formula  space group  case  functional  remark  result  expt.
ZrGeSi2O8  C2  -  rigid-ion Morse (force field)  -  softest optical mode frequency at q = 0 (negative if unstable) 74.60 1/cm  -
PtPdNi2Si4  Pm  -  PBE  -  electronic DOS in a window of about ±0.2 eV centered on the Fermi energy 0.286 states/eV per atom  -
WIr3O8  #65  -  MACE-MPA-0 (machine-learned potential)  -  average volume per atom 11.4 Å3/atom  -
titanium orthosilicate  #173  with the lattice vectors of GeSiO4  r²SCANh  -  theoretical band-gap energy 5.65 eV  -
berlinite (AlPO4)  P3221  -  PBEsol  -  unit-cell edge length a 4.987 Å; c-axis length 11.03 Å; mass density 2.557 g/cm³; mean nearest-neighbour distance 1.570 Å; shortest P–X distance (X in the first shell) 1.534 Å; largest P–ligand distance in the first coordination shell 1.536 Å  a = 4.943, c = 10.948 Å (berlinite), density = 2.62 g/cm³ (berlinite (trigonal), from lattice parameters)
Fe3AuAlB7  Pm  -  PBEsol  -  theoretical band-gap energy 0.00 eV  -
PbO  -  sheet  AM05  -  CBM depth below vacuum 1.64 eV  -
CrMo5N6  #164  -  PBE  -  average volume per atom 9.7 Å3/atom  -
NaHg3  #221  with the lattice vectors of NaPb3  PBEsol  -  electronic DOS in a window of about ±0.2 eV centered on the Fermi energy 0.342 states/eV per atom; polycrystalline shear modulus in the Voigt-Reuss-Hill approximation 3.30 GPa; VRH Young's modulus 8.53 GPa; elastic stiffness c11 12.18 GPa; elastic stiffness c12 4.11 GPa; elastic stiffness c44 2.89 GPa  -
tausonite (strontium titanate)  -  +1.5% (001) biaxial strain  PBE  -  E(ε) − E(0) 5.406 meV/atom; average in-plane normal stress (+ tensile, − compressive) 4.845 GPa  -
Ce2NAs  #156  -  PBEsol  -  average volume per atom 25.0 Å3/atom  -
ScSbSeTe2  -  sheet  PBEsol  doubtful  IP 5.82 eV  -